First-principles data

tetragonal rutile tin dioxide, Mn-on-Sn substitution (MnSn), charge +1, spin 2, about C2v symmetry, nucleus: Sn with 6 O at 2.06 to 2.09 Å, 3.16 Å from the atom with the most spin, mean of 2 alike by HSE06 hybrid DFT (remark: the isotropic part lacks core polarization) -> smallest-magnitude principal value of the ¹¹⁹Sn hyperfine tensor -66.9 MHz, intermediate-magnitude principal value of the ¹¹⁹Sn hyperfine tensor -67.4 MHz, principal ¹¹⁹Sn hyperfine coupling constant of largest magnitude -74.6 MHz